DFT results

[optB88-vdW] CaPtAs (space group P-6m2), Sr substituting for Ca, 25% Sr: density of states within about 0.4 eV of the Fermi level = 0.474 states/eV per atom
[BLYP] Hf3Ir3Co3Al2In (space group #44): density of states within about 0.4 eV of the Fermi level = 0.445 states/eV per atom, spin polarisation near the Fermi level = 28.47 %, largest spin moment on one atom = 0.947 μB
[DFT-PBEsol] Ba2AuCuAs2 (space group P-6m2): density of states within about 0.4 eV of the Fermi level = 0.184 states/eV per atom
[hybrid DFT (HSE06)] RhGe4 (space group #152), substitutional Pb impurity at the Ge site (site 1 of 3), 1 in 24: density of states within about 0.4 eV of the Fermi level = 0.211 states/eV per atom